First-principles data

crystal; space group; system; functional; result; expt.
Fe3Zn2B; P4132; double counting: fixed, kelvin: 600; r²SCAN+DMFT at 600 K with a fixed double counting, paramagnetic; paramagnet's gap by DMFT 0.0 eV; -
bcc Fe; Im-3m; double counting: fixed, kelvin: 600; r²SCAN+DMFT at 600 K with a fixed double counting, paramagnetic; paramagnet's gap by DMFT 0.0 eV; Fe (Im-3m): band gap = 0 eV (a metal, no gap)
YMnB2; Pnma; double counting: fixed, kelvin: 600; r²SCAN+DMFT at 600 K with a fixed double counting, paramagnetic; "paramagnet's gap by DMFT 0.0 eV; paramagnet's largest lasting local moment along one axis by DMFT 1.03 μB; largest instantaneous local moment along one axis by DMFT 2.26 μB"; -
PdSbO4; Cmmm; double counting: following, kelvin: 600; r²SCAN+DMFT at 600 K, paramagnetic; paramagnet's gap by DMFT 0.0 eV; -